{"formula": "InP", "sg": "F-43m", "case": "Fe on In's site at the In core of the 30° Shockley partial, Burgers vector 1/6⟨112⟩, line along ⟨110⟩, glide plane (111), core structure: glide set, with its core atoms paired along the line, one defect per 16.7 Å of line", "xc": "r2SCAN", "nearest-neighbor distance of Fe at the dislocation core, charge state +1 [Å]": 2.31, "q_Löwdin(Fe) at the dislocation core, defect charge q = +1 [e]": 0.94, "Hirshfeld μ(Fe), core site, charge state +1 [μB]": 3.36, "lowest-energy site to core center distance (q = +1) [Å]": 0.8, "percentage excess in Voronoi volume, in the pristine core, at its preferred site in charge state +1 [%]": 5.0}